formula & system & theory & effective coordination number of Hf & mean bond length of Hf [Å] & effective coordination number of O & mean bond length of O [Å] \\
\hline
tetragonal (P42/nmc) HfO2 & clamped to the polar phase's (001) plane at -3% biaxial strain, in its own lowest orientation & r²SCAN+rVV10 & 6.5 & 2.120 & 3.3 & 2.120 \\